DFT results

Task: estimate the r²SCAN result for CaAl4 (space group I4/mmm).
Answer: product of resistivity and electron mean free path along the c direction 37.64 10⁻¹⁶ Ω m²

Task: estimate the r²SCAN result for tetragonal NiPtCa2Ge2 (space group P-4m2, no. 115).
Answer: product of resistivity and electron mean free path along the c direction 32.66 10⁻¹⁶ Ω m²

Q: What does PBEsol give for tetragonal GaZn3Ca (space group I4mm, no. 107) (constrained to the SrZn3Ga lattice)?
A: The product of resistivity and electron mean free path along the c direction is 11.00 10⁻¹⁶ Ω m².

Q: What does r²SCAN give for tetragonal ZrY4 (space group I4/m, no. 87)?
A: The product of resistivity and electron mean free path along the c direction is 20.75 10⁻¹⁶ Ω m².